Relaxed structures from a DFT study of interstitial O near the interface of monoclinic ZrO2(001) on amorphous SiO2

They can include metastable forms and reference structures, such as a clean host or a free molecule. Learned potentials proposed many of the starting structures, and made any amorphous part.

A periodic cell (O179Si39Zr50, charge -1, net moment 1 μB), relaxed in HSE06:
268
Lattice="11.5549 0 0 0.1303 11.6515 0 0 0 26.6745" pbc="T T T"
O 10.629 1.843 0.133
O 0.554 4.122 0.089
O 2.906 8.705 0.137
O 8.029 8.906 0.128
O 3.511 11.419 0.101
O 1.188 6.81 0.223
O 6.242 4.189 0.34
O 2.812 2.299 0.528
O 0.609 9.39 0.525
O 7.528 0.281 0.631
O 9.75 5.356 0.557
Zr 5.771 11.495 0.701
O 5.464 7.079 0.873
Zr 10.101 9.087 1.004
Zr 3.539 6.825 1.052
Zr 0.822 2.253 1.273
Zr 7.843 4.524 1.27
Zr 9.208 0.805 1.421
Zr 4.799 3.216 1.428
Zr 0.155 5.641 1.621
Zr 2.463 10.186 1.595
Zr 6.882 8.055 1.714
O 1.24 0.328 1.808
O 8.409 2.72 1.826
O 3.677 4.91 1.79
O 5.937 9.818 1.915
O 10.751 7.424 2.034
O 5.525 1.464 2.383
O 10.211 10.796 2.406
O 7.812 6.217 2.482
O 0.931 3.82 2.577
O 3.34 8.455 2.625
O 8.72 8.737 2.745
O 10.942 1.761 2.774
O 1.771 6.331 2.814
O 3.925 11.053 2.816
O 6.375 4.033 2.855
O 8.218 0.584 3.283
O 3.585 2.873 3.268
O 10.442 5.181 3.26
O 1.277 9.827 3.287
O 5.99 7.673 3.568
Zr 0.246 0.013 3.696
Zr 7.223 2.316 3.737
Zr 2.669 4.651 3.744
Zr 9.604 7.05 3.75
Zr 4.926 9.451 3.82
Zr 4.024 1.059 4.07
Zr 8.766 10.422 4.109
Zr 10.969 3.396 4.193
Zr 6.378 5.73 4.196
Zr 1.819 8.017 4.175
O 1.972 0.793 4.448
O 8.956 3.065 4.53
O 4.375 5.445 4.49
O 6.756 10.178 4.474
O 11.345 7.625 4.595
O 10.642 10.669 5.038
O 5.91 1.351 5.063
O 1.326 3.685 5.137
O 8.301 5.997 5.132
O 3.697 8.329 5.209
O 11.278 1.498 5.377
O 6.693 3.799 5.411
O 2.117 6.133 5.443
O 9.059 8.464 5.425
O 4.449 10.821 5.39
O 3.628 2.073 5.939
O 1.395 9.056 5.935
O 8.389 11.485 5.91
O 10.594 4.437 5.983
O 6.032 6.523 6.097
Zr 1.625 1.746 6.346
Zr 8.564 4.085 6.383
Zr 3.98 6.421 6.434
Zr 10.971 8.701 6.399
Zr 6.409 11.059 6.379
Zr 10.004 0.453 6.739
Zr 5.358 2.785 6.747
Zr 0.79 5.12 6.824
Zr 7.79 7.359 6.783
O 6.426 8.946 6.837
Zr 3.168 9.747 6.799
O 2.154 11.539 7.078
O 9.063 2.292 7.18
O 4.394 4.574 7.179
O 11.421 6.923 7.277
O 10.963 10.392 7.604
O 6.237 1.117 7.687
O 1.661 3.404 7.751
O 8.647 5.698 7.781
O 4.013 8.021 7.832
O 0.133 1.313 7.992
O 7.085 3.676 8.024
O 4.775 10.615 7.989
O 2.478 5.963 8.074
O 9.429 8.236 8.111
O 7.38 10.229 8.07
O 1.989 9.376 8.524
O 9.018 0.2 8.619
O 4.297 2.467 8.582
O 11.245 4.757 8.656
O 6.739 7.104 8.677
Zr 1.053 11.185 8.92
Zr 7.973 1.922 8.957
Zr 3.349 4.252 9.021
Zr 5.825 8.94 8.965
Zr 10.325 6.578 9.144
Zr 4.731 0.607 9.321
Zr 0.154 2.938 9.414
Zr 7.167 5.268 9.44
Zr 9.219 9.945 9.371
Zr 2.529 7.639 9.474
O 2.708 0.236 9.718
O 9.717 2.488 9.941
O 5.157 4.977 9.903
O 0.543 7.176 9.957
O 7.473 9.19 10.228
O 11.197 10.231 10.16
O 6.626 0.892 10.267
O 2.018 3.213 10.348
O 9.008 5.379 10.388
O 4.444 7.843 10.433
O 0.457 0.985 10.59
O 7.386 3.338 10.571
O 5.242 10.344 10.575
O 2.867 5.644 10.666
O 9.8 7.853 10.888
O 4.335 1.634 11.109
O 2.097 8.959 11.117
O 8.947 11.056 11.177
O 11.34 3.933 11.302
Zr 2.317 1.213 11.567
Zr 9.274 3.685 11.629
O 6.761 6.27 11.633
Zr 4.766 6.015 11.655
Zr 6.165 2.212 11.811
Zr 0.093 8.308 11.759
Zr 7.126 10.437 11.827
Zr 10.782 11.623 11.819
Zr 3.846 9.573 11.887
Zr 1.568 4.644 12.066
O 3.041 11.254 12.396
O 5.036 3.883 12.517
O 1.476 6.942 12.584
Zr 8.478 7.145 12.56
O 11.075 9.934 12.695
O 7.768 8.929 12.842
O 9.671 1.636 12.868
O 2.563 2.928 12.899
O 7.214 0.695 12.954
O 3.992 7.841 13.038
O 7.674 3.103 13.073
O 9.458 5.018 13.127
O 0.631 0.604 13.196
O 5.454 10.593 13.187
O 3.33 5.487 13.297
O 10.588 7.16 13.358
O 4.791 1.624 13.646
Si 4.032 3.136 13.567
Si 2.73 6.966 13.602
Si 8.275 1.726 13.688
O 0.492 4.854 13.694
Si 10.685 5.636 14.012
Si 5.013 0.084 14.287
O 1.55 9.86 14.293
O 8.17 6.888 14.548
Si 0.751 11.31 14.491
O 3.964 3.596 15.075
O 2.292 7.456 15.089
O 10.809 11.011 15.094
O 3.867 11.247 15.1
O 8.181 1.705 15.317
O 6.102 0.264 15.458
O 10.506 5.353 15.61
Si 1.619 8.85 15.571
O 1.402 0.321 15.778
O 9.063 9.086 15.754
Si 8.332 7.639 15.943
O 0.101 8.708 16.088
Si 10.447 9.804 16.119
Si 6.883 1.397 16.282
Si 2.852 11.206 16.328
O 5.99 2.745 16.53
Si 4.599 3.597 16.542
O 6.881 7.852 16.6
O 2.511 9.647 16.676
O 4.752 5.158 16.918
O 9.147 6.844 17.126
Si 10.378 5.806 17.15
O 3.482 2.937 17.498
O 3.329 0.291 17.619
O 0.198 6.519 17.62
O 10.361 10.425 17.595
O 7.226 0.761 17.731
O 4.635 7.74 17.752
Si 6.138 8.364 17.915
O 6.37 9.956 17.978
Si 4.231 6.19 18.053
O 10.154 4.643 18.301
O 2.655 6.069 18.302
Si 3.049 1.681 18.397
O 1.486 1.731 18.772
Si 7.086 11.177 18.767
Si 1.196 6.415 18.875
Si 10.143 10.716 19.15
O 6.673 7.78 19.342
O 5.021 5.722 19.38
O 8.537 10.813 19.415
O 10.795 0.424 19.524
O 3.994 1.728 19.69
O 1.244 7.801 19.683
Si 10.81 4.398 19.792
Si 0.385 1.481 19.934
O 0.633 5.253 19.852
O 6.016 11.522 19.929
O 10.82 9.536 20.038
O 11.157 2.868 20.133
Si 6.178 6.496 20.183
O 7.422 5.513 20.415
O 1.833 10.194 20.51
Si 0.708 9.016 20.572
Si 4.838 0.813 20.709
O 9.832 4.862 20.997
O 1.194 0.973 21.263
O 5.805 1.784 21.55
Si 8.369 5.032 21.629
O 5.511 6.882 21.616
Si 2.23 11.312 21.63
O 3.83 11.645 21.564
O 5.258 4.267 22.102
O 0.566 8.572 22.128
O 7.766 3.613 22.201
Si 6.257 3.039 22.439
Si 5.087 5.763 22.707
O 8.359 6.202 22.773
O 1.778 10.678 23.073
O 3.599 5.894 23.254
Si 0.792 9.422 23.487
O 6.075 2.489 23.957
O 6.079 5.9 23.975
O 10.922 9.929 24.027
Si 7.486 6.654 24.081
O 7.233 8.225 24.329
O 10.241 0.708 24.426
O 11.373 2.997 24.51
O 1.739 4.718 24.463
O 8.41 10.469 24.557
O 3.566 1.45 24.671
Si 3.25 5.206 24.689
O 1.377 8.498 24.675
O 10.816 5.519 24.845
Si 9.929 10.859 24.879
Si 4.838 2.449 24.982
O 4.181 3.915 25.017
Si 0.356 4.383 25.159
Si 11.225 1.615 25.293
O 8.255 6.073 25.385
Si 7.394 9.482 25.366
O 1.166 1.055 25.728
O 6.065 10.28 25.779
O 3.481 6.227 25.86
Si 9.798 6.257 25.861
Si 2.796 1.093 26.06
O 10.237 7.771 26.08
Si 1.409 8.296 26.279
O 5.274 1.856 26.439
O 10.07 10.844 26.492

A periodic cell (O179Si39Zr50, charge -2), relaxed in HSE06:
268
Lattice="11.5549 0 0 0.1303 11.6515 0 0 0 26.6745" pbc="T T T"
O 3.461 11.365 0.03
O 8.04 8.864 0.116
O 10.943 1.656 0.233
O 1.202 6.807 0.24
O 2.92 8.661 0.162
O 0.574 4.164 0.262
O 6.439 4.175 0.303
O 9.782 5.422 0.6
O 0.629 9.399 0.564
O 7.555 0.327 0.736
Zr 5.8 11.521 0.729
O 5.429 7.062 1.016
Zr 10.122 9.096 1.018
Zr 3.482 6.811 1.163
Zr 7.989 4.553 1.335
Zr 9.328 0.846 1.446
Zr 5.018 3.292 1.413
Zr 1.172 2.313 1.512
Zr 2.498 10.221 1.597
Zr 0.187 5.671 1.715
Zr 6.892 8.065 1.724
O 1.272 0.285 1.878
O 8.532 2.741 1.85
O 3.799 4.83 1.891
O 5.982 9.846 1.918
O 10.774 7.462 2.081
O 5.595 1.614 2.448
O 10.257 10.817 2.436
O 7.841 6.274 2.514
O 3.015 2.478 2.588
O 3.387 8.512 2.64
O 0.927 3.969 2.76
O 6.469 4.097 2.846
O 1.891 6.373 2.779
O 8.734 8.784 2.753
O 4.003 11.143 2.751
O 11.027 1.787 2.854
O 10.37 5.193 3.284
O 8.297 0.628 3.355
O 1.322 9.819 3.351
O 6.078 7.769 3.62
Zr 0.381 11.65 3.728
Zr 7.222 2.33 3.78
Zr 2.844 4.43 3.777
Zr 9.584 7.069 3.77
Zr 4.92 9.508 3.784
Zr 3.934 1.214 4.083
Zr 8.759 10.438 4.132
Zr 10.981 3.403 4.238
Zr 6.369 5.809 4.21
Zr 1.84 7.987 4.166
O 4.359 5.762 4.411
O 1.951 0.817 4.51
O 6.75 10.204 4.497
O 8.964 3.094 4.574
O 4.239 3.226 4.589
O 11.35 7.613 4.62
O 5.95 1.299 5.079
O 10.638 10.643 5.101
O 1.356 3.592 5.238
O 8.286 6.033 5.18
O 3.676 8.37 5.212
O 11.235 1.472 5.431
O 6.715 3.84 5.416
O 9.059 8.476 5.429
O 4.422 10.814 5.368
O 2.087 6.101 5.467
O 10.606 4.463 6.023
O 1.39 8.995 5.994
O 8.365 11.419 5.99
O 6.019 6.637 6.14
O 3.607 1.639 6.285
Zr 6.321 11.134 6.322
Zr 1.588 1.733 6.416
Zr 8.552 4.126 6.391
Zr 3.958 6.475 6.386
Zr 10.964 8.694 6.393
Zr 5.222 2.835 6.598
Zr 9.976 0.437 6.757
Zr 0.808 5.116 6.833
Zr 7.765 7.453 6.829
Zr 3.127 9.768 6.773
O 4.314 4.606 7.124
O 6.768 9.234 7.143
O 1.987 11.438 7.071
O 9.057 2.29 7.194
O 11.406 6.919 7.304
O 6.245 1.131 7.685
O 10.931 10.381 7.712
O 1.655 3.409 7.822
O 8.639 5.76 7.825
O 4.027 8.068 7.812
O 0.105 1.317 8.05
O 7.099 3.722 8.021
O 4.823 10.654 7.964
O 2.462 6.005 8.107
O 9.438 8.28 8.107
O 8.872 0.125 8.586
O 4.38 2.575 8.621
O 2.032 9.393 8.589
O 11.226 4.765 8.696
O 6.716 7.142 8.748
Zr 7.934 1.939 8.909
Zr 1.081 11.197 8.945
Zr 3.337 4.279 9.022
Zr 5.706 8.923 8.965
Zr 10.309 6.587 9.122
Zr 4.725 0.688 9.259
Zr 0.138 2.949 9.439
Zr 7.15 5.284 9.438
Zr 9.434 9.962 9.385
Zr 2.498 7.638 9.489
O 2.708 0.342 9.655
O 7.448 9.633 9.786
O 9.69 2.482 9.945
O 5.133 5.02 9.893
O 0.521 7.193 9.986
O 6.609 0.879 10.283
O 11.305 10.223 10.267
O 2.01 3.237 10.387
O 4.422 7.838 10.443
O 8.99 5.441 10.456
O 0.46 1.001 10.641
O 7.364 3.348 10.561
O 5.174 10.33 10.551
O 2.847 5.655 10.696
O 9.761 7.963 10.834
O 4.336 1.65 11.105
O 2.097 8.937 11.175
O 9.018 11.057 11.208
O 11.314 3.935 11.326
Zr 2.334 1.247 11.56
Zr 9.257 3.691 11.62
O 6.739 6.222 11.625
Zr 7.099 10.56 11.645
Zr 4.745 6.012 11.664
Zr 6.155 2.24 11.802
Zr 0.093 8.336 11.773
Zr 3.853 9.563 11.916
Zr 10.816 11.64 11.903
Zr 1.555 4.647 12.078
O 3.01 11.252 12.351
O 5.02 3.896 12.521
Zr 8.458 7.126 12.46
O 7.578 8.863 12.454
O 1.454 6.95 12.626
O 11.072 9.93 12.771
O 7.211 0.706 12.929
O 9.672 1.648 12.897
O 2.554 2.932 12.926
O 7.654 3.107 13.073
O 3.996 7.816 13.058
O 5.46 10.63 13.134
O 9.417 4.99 13.155
O 0.647 0.636 13.265
O 3.303 5.474 13.32
O 10.552 7.133 13.289
Si 4.024 3.15 13.579
Si 2.72 6.96 13.622
O 4.78 1.635 13.655
Si 8.261 1.733 13.684
O 0.469 4.846 13.704
Si 10.659 5.628 13.991
Si 5.021 0.086 14.264
O 1.573 9.887 14.333
O 8.126 7.007 14.47
Si 0.78 11.337 14.549
O 3.986 3.617 15.086
O 2.3 7.463 15.112
O 3.888 11.217 15.091
O 10.839 11.047 15.158
O 8.168 1.71 15.314
O 6.107 0.255 15.441
O 10.485 5.381 15.596
Si 1.631 8.857 15.593
O 9.062 9.123 15.728
O 1.45 0.338 15.828
Si 8.308 7.682 15.9
O 0.104 8.712 16.089
Si 10.453 9.81 16.133
Si 6.878 1.382 16.28
Si 2.897 11.195 16.344
O 5.98 2.723 16.554
Si 4.597 3.588 16.56
O 6.868 7.877 16.592
O 2.527 9.645 16.703
O 4.759 5.139 16.965
Si 10.346 5.826 17.134
O 9.115 6.865 17.078
O 3.458 2.926 17.487
O 3.396 0.281 17.625
O 0.156 6.541 17.628
O 10.347 10.381 17.625
O 7.236 0.731 17.717
O 4.627 7.721 17.758
Si 6.13 8.342 17.929
O 6.358 9.934 18.012
Si 4.203 6.181 18.077
O 10.116 4.654 18.277
O 2.618 6.071 18.279
Si 3.059 1.666 18.398
O 1.493 1.675 18.759
Si 7.082 11.166 18.773
Si 1.163 6.41 18.874
Si 10.13 10.689 19.176
O 4.948 5.728 19.432
O 6.649 7.737 19.355
O 8.525 10.8 19.432
O 10.787 0.399 19.527
O 4.002 1.756 19.69
O 1.217 7.777 19.71
Si 10.778 4.379 19.765
O 0.602 5.231 19.829
Si 0.382 1.456 19.922
O 6.019 11.546 19.921
O 11.148 2.847 20.076
O 10.792 9.508 20.067
Si 6.138 6.47 20.223
O 7.375 5.47 20.424
O 1.804 10.179 20.478
Si 0.687 8.997 20.6
Si 4.837 0.827 20.709
O 9.793 4.822 20.97
O 1.19 0.955 21.251
O 3.825 11.624 21.51
O 5.793 1.782 21.571
Si 8.343 5.01 21.635
Si 2.23 11.287 21.602
O 5.5 6.852 21.667
O 7.751 3.599 22.231
O 5.241 4.244 22.163
O 0.548 8.569 22.155
Si 6.246 3.016 22.495
Si 5.093 5.739 22.781
O 8.357 6.205 22.75
O 1.833 10.623 23.028
O 3.625 5.899 23.368
Si 0.789 9.444 23.509
O 6.081 2.433 23.997
O 6.127 5.857 24.013
O 10.926 10.013 23.999
Si 7.515 6.652 24.089
O 7.199 8.216 24.33
O 10.113 0.778 24.524
O 3.659 1.248 24.533
O 8.401 10.437 24.539
O 1.746 4.743 24.57
O 11.546 2.895 24.672
O 1.36 8.527 24.705
Si 3.27 5.154 24.782
O 10.844 5.413 24.916
Si 9.899 10.888 24.884
Si 4.794 2.341 24.975
O 4.16 3.814 24.993
O 1.126 0.506 25.231
Si 11.341 1.451 25.338
Si 0.411 4.314 25.315
O 8.329 6.108 25.367
Si 7.397 9.467 25.375
Si 2.642 0.849 25.764
O 6.097 10.305 25.814
Si 9.865 6.264 25.872
O 3.561 6.088 26.009
O 10.308 7.782 26.076
Si 1.411 8.297 26.311
O 5.201 1.856 26.482
O 10.036 10.809 26.497
O 2.401 2.196 26.624

A periodic cell (O178Si39Zr50), relaxed in r2SCAN:
267
Lattice="11.5549 0 0 0.1303 11.6515 0 0 0 26.6745" pbc="T T T"
O 2.923 8.667 0.116
O 8.081 8.879 0.114
O 10.919 1.674 0.2
O 0.588 4.157 0.217
O 6.422 4.18 0.232
O 1.216 6.808 0.215
O 0.635 9.405 0.528
O 9.815 5.415 0.591
O 7.541 0.347 0.705
Zr 5.764 11.526 0.754
O 5.442 7.125 0.911
Zr 10.132 9.101 0.99
Zr 3.497 6.816 1.103
Zr 4.987 3.291 1.319
Zr 7.983 4.565 1.26
Zr 9.319 0.821 1.402
Zr 1.149 2.316 1.455
Zr 2.489 10.221 1.543
Zr 0.206 5.661 1.672
Zr 6.917 8.068 1.681
O 1.26 0.286 1.855
O 8.499 2.741 1.854
O 3.813 4.851 1.872
O 6.139 9.904 2.043
O 10.806 7.464 2.072
O 5.584 1.636 2.409
O 10.255 10.815 2.43
O 7.858 6.275 2.476
O 3.014 2.492 2.567
O 3.403 8.523 2.615
O 0.935 3.96 2.731
O 4.055 11.152 2.656
O 11 1.783 2.835
O 6.449 4.128 2.795
O 1.905 6.368 2.779
O 8.749 8.768 2.772
O 10.374 5.171 3.267
O 1.323 9.817 3.342
O 8.215 0.564 3.362
O 6.031 7.722 3.549
Zr 7.24 2.366 3.693
Zr 2.844 4.432 3.748
Zr 9.619 7.048 3.733
Zr 0.361 11.643 3.704
Zr 4.926 9.498 3.756
Zr 3.908 1.223 4.024
Zr 1.853 7.982 4.136
Zr 8.728 10.396 4.144
Zr 11.001 3.39 4.215
Zr 6.373 5.814 4.164
O 4.377 5.743 4.438
O 1.949 0.826 4.49
O 8.977 3.039 4.564
O 4.21 3.218 4.624
O 11.367 7.6 4.621
O 6.741 9.964 4.763
O 5.942 1.308 5.024
O 10.598 10.609 5.098
O 1.363 3.584 5.23
O 8.317 5.957 5.167
O 3.699 8.365 5.21
O 4.369 10.858 5.297
O 11.236 1.439 5.428
O 6.712 3.828 5.391
O 9.05 8.418 5.448
O 2.095 6.108 5.483
O 10.607 4.442 6.025
O 1.41 8.99 5.998
O 6.062 6.788 6.112
O 8.322 11.363 6.059
Zr 6.253 11.345 6.217
O 3.645 1.595 6.332
Zr 1.603 1.721 6.416
Zr 8.565 4.04 6.373
Zr 3.964 6.486 6.386
Zr 10.982 8.679 6.393
Zr 5.205 2.887 6.608
Zr 9.986 0.406 6.766
Zr 0.811 5.103 6.833
Zr 7.906 7.257 6.785
Zr 3.14 9.751 6.759
O 2.017 11.417 7.074
O 9.062 2.249 7.2
O 4.36 4.649 7.164
O 11.401 6.918 7.326
O 6.246 1.19 7.69
O 10.948 10.345 7.727
O 1.671 3.399 7.823
O 8.681 5.696 7.813
O 4.065 8.05 7.844
O 5.099 10.492 7.87
O 0.11 1.297 8.044
O 7.095 3.728 8.031
O 2.447 6.006 8.137
O 9.382 8.262 8.088
O 8.906 0.121 8.617
O 2.065 9.371 8.602
O 4.377 2.584 8.652
O 11.231 4.758 8.717
O 6.751 7.193 8.673
Zr 7.942 1.929 8.939
Zr 1.085 11.178 8.964
Zr 3.321 4.284 9.069
Zr 5.599 8.827 9.142
Zr 10.313 6.576 9.16
Zr 4.731 0.688 9.262
Zr 9.433 9.934 9.402
Zr 0.138 2.934 9.452
Zr 7.123 5.275 9.471
Zr 2.465 7.615 9.539
O 2.738 0.294 9.65
O 7.389 9.678 9.639
O 5.125 5.029 9.922
O 9.689 2.469 9.963
O 0.516 7.167 10.032
O 6.608 0.856 10.29
O 11.317 10.204 10.292
O 2.01 3.223 10.406
O 8.981 5.447 10.464
O 4.415 7.819 10.516
O 0.463 0.986 10.632
O 7.35 3.348 10.582
O 5.115 10.329 10.586
O 2.849 5.65 10.752
O 9.745 7.987 10.823
O 4.336 1.632 11.101
O 2.088 8.942 11.223
O 8.996 11.022 11.209
O 11.303 3.92 11.354
Zr 2.318 1.242 11.589
O 6.729 6.176 11.626
Zr 7.067 10.581 11.636
Zr 9.248 3.675 11.667
Zr 6.147 2.228 11.837
Zr 4.73 5.955 11.771
Zr 11.637 8.345 11.829
Zr 10.796 11.647 11.917
Zr 3.838 9.557 12.022
Zr 1.532 4.638 12.137
O 7.472 8.818 12.329
O 3.024 11.265 12.411
Zr 8.446 7.112 12.465
O 4.991 3.878 12.562
O 1.45 6.941 12.669
O 11.006 9.933 12.802
O 7.225 0.697 12.939
O 9.662 1.673 12.901
O 2.537 2.908 12.957
O 7.628 3.107 13.116
O 3.995 7.772 13.119
O 0.66 0.641 13.238
O 9.39 5 13.177
O 5.481 10.625 13.162
O 10.542 7.133 13.293
O 3.271 5.447 13.402
Si 4.002 3.111 13.634
O 4.764 1.603 13.674
Si 8.258 1.733 13.722
O 0.432 4.835 13.749
Si 2.697 6.943 13.697
Si 10.628 5.637 14.033
Si 5.027 0.062 14.316
O 1.559 9.892 14.334
O 8.123 7.067 14.456
Si 0.807 11.373 14.556
O 3.952 3.575 15.132
O 3.917 11.12 15.125
O 10.855 11.12 15.147
O 2.26 7.475 15.166
O 8.184 1.703 15.344
O 6.12 0.265 15.472
O 10.434 5.412 15.626
Si 1.581 8.877 15.624
O 9.016 9.223 15.667
O 1.509 0.389 15.796
Si 8.305 7.763 15.892
O 11.591 8.748 16.067
Si 10.414 9.883 16.114
Si 6.887 1.395 16.322
Si 2.91 11.202 16.375
O 5.992 2.743 16.56
Si 4.605 3.604 16.597
O 6.853 7.9 16.567
O 2.453 9.676 16.747
O 4.781 5.17 16.937
O 9.155 6.997 17.071
Si 10.345 5.907 17.162
O 3.435 0.313 17.623
O 3.477 2.968 17.551
O 0.193 6.58 17.607
O 10.298 10.459 17.599
O 7.237 0.757 17.761
O 4.628 7.748 17.758
Si 6.134 8.367 17.922
O 6.368 9.958 17.986
Si 4.227 6.198 18.072
O 10.091 4.752 18.312
O 2.644 6.067 18.266
Si 3.069 1.683 18.428
O 1.495 1.66 18.754
Si 7.076 11.17 18.797
Si 1.197 6.436 18.863
Si 10.119 10.713 19.172
O 6.676 7.758 19.339
O 4.994 5.735 19.415
O 10.778 0.416 19.548
O 8.517 10.8 19.46
O 3.999 1.76 19.727
O 1.275 7.813 19.683
Si 10.791 4.427 19.776
O 0.623 5.269 19.824
Si 0.377 1.48 19.922
O 5.989 11.513 19.935
O 11.152 2.882 20.04
O 10.804 9.503 20.004
Si 6.178 6.486 20.212
O 7.425 5.5 20.433
O 1.798 10.228 20.469
Si 0.701 9.024 20.562
Si 4.837 0.819 20.734
O 9.841 4.854 21.016
O 1.185 1.001 21.265
O 5.831 1.766 21.568
Si 2.217 11.324 21.609
O 3.819 11.641 21.554
Si 8.377 5.024 21.653
O 5.535 6.859 21.662
O 5.265 4.237 22.136
O 0.533 8.589 22.117
O 7.782 3.604 22.231
Si 6.278 3.014 22.473
Si 5.111 5.732 22.753
O 8.375 6.198 22.799
O 1.797 10.651 23.032
O 3.632 5.878 23.327
Si 0.764 9.451 23.476
O 6.102 2.439 23.984
O 6.114 5.836 24.021
O 10.894 9.993 24
Si 7.501 6.631 24.115
O 7.192 8.199 24.357
O 10.09 0.778 24.494
O 3.653 1.242 24.49
O 1.744 4.743 24.528
O 11.539 2.893 24.629
O 8.358 10.46 24.553
Si 3.274 5.137 24.735
O 1.345 8.516 24.664
Si 4.803 2.325 24.93
O 10.829 5.411 24.884
Si 9.872 10.891 24.863
O 4.156 3.795 25.002
O 1.111 0.512 25.229
Si 11.32 1.454 25.298
Si 0.407 4.313 25.262
O 8.302 6.096 25.424
Si 7.382 9.46 25.381
Si 2.64 0.849 25.722
Si 9.864 6.259 25.854
O 6.066 10.243 25.886
O 3.563 6.073 25.969
O 10.322 7.775 26.058
Si 1.411 8.297 26.263
O 5.207 1.823 26.441
O 10.032 10.831 26.487
O 2.435 2.195 26.611
O 3.454 11.361 26.669
